Simulation summary

Formula; System; Theory; Remark; Quadrupole coupling C_Q of ⁶⁷Zn [MHz]
amorphous InGaZnO₄ cooled from the melt at 3 K/ps; Zn atom (bonded to 5 O at 2.00 to 2.30 Å), defect-free, quenched sample 8; HSE06 on r²SCAN geometries; "such values missed their lab check; a learned potential made the glass"; -21.1